First-principles data

r2SCAN gives K2CaGeO4 in I-4 (remark: doubtful) a hole mass (harmonic mean over directions) of 4.679 m_e. r2SCAN predicts that BeCu2SnTe4 in No. 82 (-2.4% uniaxial strain along [100]) has an energy relative to the unstrained cell of 2.358 meV/atom and a uniaxial stress, positive in tension of -1.136 GPa. SevenNet-l3i5 (machine-learned potential) gives Rb3BrI2 in No. 164 a bulk modulus of 10 GPa. r2SCAN predicts that LaAl2SiSn in No. 156 has a volume of 24.5 Å³ per atom. PBEsol gives Ca2BiBr in No. 166 a volume of 31.6 Å³ per atom. TASK predicts that Mg4GeSe5 in I4/m has a hole mass (harmonic mean over directions) of 0.208 m_e. HSE06 gives Al3PAsSb in Cm a calculated smallest direct gap of 1.487 eV. LDA gives wurtzite ZnO in P63mc (-2% biaxial strain in the (10-10) plane) a lowest optical phonon at the zone centre (negative if imaginary) of 81.24 cm⁻¹.